With r²SCAN+rVV10, we obtain for rhombohedral Ca2SnI3 [R-3m] (remark: the crystal is unstable) a ΔE for release of solid I of 2.05 eV per I atom.
Calculations on orthorhombic Cd2SeI2 [Cmc21] with r²SCAN+D4 (remark: the crystal is unstable) yield a ΔE for release of solid I of 1.05 eV per I atom.
Calculations on monoclinic La2I3Br2 [P21/m] with r²SCAN+D4 yield a ΔE for release of solid I of 2.25 eV per I atom.